{"formula": "As1 Bi3 Ca4 K4", "sg": "I4mm, tetragonal", "xc": "GGA-PBEsol", "highest phonon frequency at q = 0 for the cell used in the calculation [cm⁻¹]": 227.5, "mixing energy relative to KCaAs and KCaBi in the P4/nmm structure [meV atom⁻¹]": 6.209}